Calculated properties

[r²SCAN] tetragonal La2MgAu4Ga3 in P-4m2, no. 115: elastic tensor component C11 = 139 GPa, elastic tensor component C12 = 50.7 GPa, elastic tensor component C13 = 81.0 GPa, elastic tensor component C33 = 120 GPa, elastic tensor component C44 = 31.9 GPa, elastic tensor component C66 = 20.9 GPa
[r2SCAN+rVV10] rhombohedral TlHoTe2 in R-3m, no. 166 (remark: 4f levels left out): energy above the convex hull = 0.0 meV atom⁻¹, calculated density = 7.70 g/cm^3, formation energy per atom including spin-orbit coupling = -1.189 eV atom⁻¹ [observed: density = 7.48 g/cm³ (α-NaFeO2 type, X-ray density)]
[r²SCAN] orthorhombic Pd3Pt3In2 in Pmmm, no. 47: elastic tensor component C11 = 227 GPa, elastic tensor component C12 = 177 GPa, elastic tensor component C13 = 168 GPa, elastic tensor component C22 = 232 GPa, elastic tensor component C23 = 160 GPa, elastic tensor component C33 = 229 GPa
[r2SCAN+rVV10 shifted to the HSE06 gap] monoclinic Al2AmBr8 in P2/c, no. 13: computed E_onset − Eg = 0.42 eV, direct-transition absorption onset at α = 10 × 10⁴ cm⁻¹ = 6.81 eV, α at 589 nm (direct transitions only) = 0.00 per μm, maximum theoretical PV efficiency for a 0.5-micrometer-thick absorber (direct absorption only) = 4.8 %